First-principles data

trigonal Nb6Mg3O11 (P-3m1) | DD-r2SCANH | calculated largest E_g near the Fermi energy 1.478 eV | calculated energy of the lowest unoccupied state relative to the highest occupied state 1.478 eV
orthorhombic CoNb5 (Cmmm), (100) facet, 9.1 Å film | r²SCAN | calculated energy band gap 0.00 eV